Task: estimate the r2SCAN meta-GGA result for an O atom (bonded to 1 In, 1 Ga and 2 Zn; 3.98 Å from the defect) at an O vacancy holding one H (charge +1; as H on metal; the missing O was bonded to 2 Ga and 1 Zn; nearest metals Ga at 1.8 Å, Zn at 2.0 Å, Ga at 2.8 Å, Zn at 3.2 Å and In at 3.3 Å) in amorphous InGaZnO4 (remark: not checked against measurements; a learned potential made the glass; without the cell's charged background, about 0.2 eV higher per unit of positive charge; with the core hole its sign may differ).
Answer: initial-state chemical shift of the O 1s binding energy from its mean in the defect-free film 0.20 eV and initial-state oxygen 1s core-electron binding energy minus that of the same atom without the defect 0.03 eV